Within SevenNet-0 (machine-learned potential), MgHfB4 (Pmmm) is found to have a frequency of the lowest Γ-point optical mode (negative values denote imaginary frequencies) of 145.1 1/cm. AgAsNF (R3m) was studied in SevenNet-0+D3(BJ) (machine-learned potential), where its frequency of the lowest Γ-point optical mode (negative values denote imaginary frequencies) equals -65.16 1/cm. Within PBE+D3(BJ), the molybdenum tungsten sulfide MoWS₄ (P-6m2) is found to have a frequency of the lowest Γ-point optical mode (negative values denote imaginary frequencies) of 32.71 1/cm. Within PET-MAD-S 1.6 (machine-learned potential), In2GaAlSb4 (P3m1) (-1.2% biaxial strain in the (0001) plane) is found to have a frequency of the lowest Γ-point optical mode (negative values denote imaginary frequencies) of 29.97 1/cm. A 2D sheet of tin bromide SnBr₂ was studied in PET-OMat-S (machine-learned potential), where its frequency of the lowest Γ-point optical mode (negative values denote imaginary frequencies) equals 48.07 1/cm. Within PET-OMat-S (machine-learned potential), N1 Pb1 Sb1 Sn1 (P3m1) is found to have a frequency of the lowest Γ-point optical mode (negative values denote imaginary frequencies) of 19.27 1/cm. the titanium indium aluminum carbide Ti₄InAlC₂ (P-6m2) was studied in PET-OMat-S (machine-learned potential), where its frequency of the lowest Γ-point optical mode (negative values denote imaginary frequencies) equals 75.32 1/cm. Within PBE, Li2 O6 Sb1 Ta1 (R3) (at 12 GPa) is found to have a frequency of the lowest Γ-point optical mode (negative values denote imaginary frequencies) of 191.1 1/cm, a mean high-frequency relative permittivity of 4.555, a polarization-averaged long-wavelength refractive index of 2.134 and a linear birefringence (e-ray index minus o-ray index) of 0.044. Ge2 Si3 Sn1 (P3m1) (biaxially strained by +0.5% in the (0001) plane) was studied in PBEsol, where its frequency of the lowest Γ-point optical mode (negative values denote imaginary frequencies) equals 53.28 1/cm. Within MACE-MPA-0 (machine-learned potential), the potassium tin fluoride K₂SnF₄ (I4/mmm) is found to have a frequency of the lowest Γ-point optical mode (negative values denote imaginary frequencies) of -159.7 1/cm. TaTiAl2 (I4/mmm) was studied in PBEsol, where its frequency of the lowest Γ-point optical mode (negative values denote imaginary frequencies) equals 134.7 1/cm. In2TeS (Fmmm) was studied in MACE-MPA-0 (machine-learned potential), where its frequency of the lowest Γ-point optical mode (negative values denote imaginary frequencies) equals -28.88 1/cm. WMoTe4 (P-6m2) (+3% biaxial strain in the (0001) plane, other dimensions held) was studied in rev-vdW-DF2, where its frequency of the lowest Γ-point optical mode (negative values denote imaginary frequencies) equals 20.66 1/cm. Within PET-OMAD-S+D3(BJ) (machine-learned potential), AlYO3 (P3m1) is found to have a frequency of the lowest Γ-point optical mode (negative values denote imaginary frequencies) of 146.4 1/cm. MoSiC2 (P3m1) (+3% uniaxial strain along [0001]) was studied in PET-OMat-S (machine-learned potential), where its frequency of the lowest Γ-point optical mode (negative values denote imaginary frequencies) equals 169.9 1/cm. Within PBE, the copper aluminum telluride CuAlTe₂ (I-42d) (-2.4% axial strain in the [110] direction) is found to have a frequency of the lowest Γ-point optical mode (negative values denote imaginary frequencies) of 56.74 1/cm. Within MACE-MPA-0 (machine-learned potential), Hf3Nb2C5 (R-3m) is found to have a frequency of the lowest Γ-point optical mode (negative values denote imaginary frequencies) of 89.11 1/cm. Within PBEsol, Be (P63/mmc) (+1.6% biaxial strain in the (0001) plane) is found to have a frequency of the lowest Γ-point optical mode (negative values denote imaginary frequencies) of 468.9 1/cm. Experiment gives unstrained Si2N2O (sinoite, Cmc21) a refractive index of 1.85 (at 589 nm, greatest principal value). Within PBE, sinoite (Si₂N₂O) (-1% axial strain in the [001] direction) is found to have a frequency of the lowest Γ-point optical mode (negative values denote imaginary frequencies) of 181.2 1/cm, a mean high-frequency relative permittivity of 3.365 and a polarization-averaged long-wavelength refractive index of 1.834. Cd3 Pb1 S2 Se2 (Pm) was studied in PET-OMat-S (machine-learned potential), where its frequency of the lowest Γ-point optical mode (negative values denote imaginary frequencies) equals 26.66 1/cm. Sc4 Se3 Te3 (P2/m) was studied in PET-OMAD-S+D3(BJ) (machine-learned potential), where its frequency of the lowest Γ-point optical mode (negative values denote imaginary frequencies) equals 64.95 1/cm. Within PBE, cubic ZrO₂ (Fm-3m) (at 4 GPa) is found to have a frequency of the lowest Γ-point optical mode (negative values denote imaginary frequencies) of 238.7 1/cm. Within EAM (force field), β-NiAl (+2% strain along [111], no Poisson relaxation) is found to have a frequency of the lowest Γ-point optical mode (negative values denote imaginary frequencies) of 245.3 1/cm. Within MACE-MPA-0 (machine-learned potential), Tl2OsBr6 (Fm-3m) (on the lattice of K2OsBr6) is found to have a frequency of the lowest Γ-point optical mode (negative values denote imaginary frequencies) of -36.91 1/cm.